DFT (PBEsol) gives Y2Co6Al3B [P-6m2] (-3% uniaxial strain along [0001], other dimensions held) a near-Fermi-level density of states (DOS, window half-width ≈ 0.4 eV) of 0.936 states/eV per atom, a maximum site-projected spin moment of 0.000 Bohr magnetons and a uniaxial stress (+ tensile, − compressive) of -7.669 GPa.

DFT (r2SCAN) gives InAuSr [Pnma] ((001) biaxial strain, ε = +1.5%) a near-Fermi-level density of states (DOS, window half-width ≈ 0.4 eV) of 0.478 states/eV per atom, an E_strain of 1.967 meV/atom and an average of the two in-plane principal stresses (tension taken as positive) of 0.776 GPa.

DFT (LDA) predicts that MoNi9As2 [P4/mmm] has a near-Fermi-level density of states (DOS, window half-width ≈ 0.4 eV) of 1.051 states/eV per atom.

DFT (r2SCAN) predicts that Fe5Pt6Co [Cmmm] has a near-Fermi-level density of states (DOS, window half-width ≈ 0.4 eV) of 0.539 states/eV per atom, a spin polarisation of the electronic states near the Fermi level of -47.02 % and a maximum site-projected spin moment of 3.294 Bohr magnetons.

r²SCAN+rVV10 gives V6WPd [Cmmm] a near-Fermi-level density of states (DOS, window half-width ≈ 0.4 eV) of 0.843 states/eV per atom and an E − E(I4/mmm ordering) of -28.41 meV/atom.

DFT (PBEsol) gives CoAl2TeO8 [Cmmm] a near-Fermi-level density of states (DOS, window half-width ≈ 0.4 eV) of 0.201 states/eV per atom, a spin polarisation of the electronic states near the Fermi level of -62.91 % and a maximum site-projected spin moment of 0.595 Bohr magnetons.

DFT (LDA) gives NbSe2 (niobium(IV) selenide) [P63/mmc] ((0001) biaxial strain, ε = -3%) a near-Fermi-level density of states (DOS, window half-width ≈ 0.4 eV) of 0.591 states/eV per atom.

vdW-DF-C09 predicts that Nb3ZrSe8 [R-3m] has a near-Fermi-level density of states (DOS, window half-width ≈ 0.4 eV) of 0.544 states/eV per atom.